When a Sn dopant on a Hf site paired with the O vacancy in monoclinic HfO2 (O site, CN = 3 (Hf), d_avg = 2.08 Å, M = 1 μB (q = +1), 0 μB (q = 0)) is calculated with HISS (remark: one charge is never the lowest (negative U); such values missed their lab check), the emission FWHM at 0 K for electron capture in charge state +1 is 0.50 eV.

We ran DD-r2SCAN on a vanadium dopant on a Si site in 4H-SiC (Si(k) site, total magnetization 1 μ_B (q = 0) and 2 μ_B (q = -1)) (remark: such values missed their lab check) and found that its emission FWHM at 0 K for electron capture in charge state 0 is 0.44 eV and its luminescence band width at 0 K for capture of a hole by the defect with charge -1 is 0.43 eV.